Calculated properties

clean ZrN(100) surface after uptake of 2.4 I atoms/nm², 0.84 nm² cell
functional: rev-vdW-DF2//r2SCAN+rVV10
work function Φ: 4.69 eV
ΔΦ relative to the unmodified surface: 1.97 eV

Cl-covered Ta(110) at a coverage of 4.3 Cl atoms/nm², starting from the clean surface, 0.92 nm² cell
functional: rev-vdW-DF2//r2SCAN+rVV10
remark: r2SCAN+rVV10 missed its lab check on level shifts
work function Φ: 4.42 eV
ΔΦ relative to the unmodified surface: -0.52 eV

niobium disilicide [P6_222], freestanding 0.97-nm-diameter nanowire oriented along the [10-10] direction, 42 atoms per repeat, as Nb14Si28
functional: RPBE on rescaled r2SCAN geometries
remark: this method missed its lab check on elements' work functions
work function Φ: 4.08 eV

S-covered Cu(100) at a coverage of 3.9 S atoms/nm², starting from the clean surface, 1.01 nm² cell
functional: r2SCAN+rVV10
remark: this method missed its lab check on level shifts
work function Φ: 5.30 eV
ΔΦ relative to the unmodified surface: 0.71 eV